Calculated properties

PBEsol gives CaPb (P4/mmm) (remark: doubtful: the cell and its end members may not have kept one structure) a mixing energy relative to Ca and Pb in the Fm-3m structure of -570.9 meV per atom.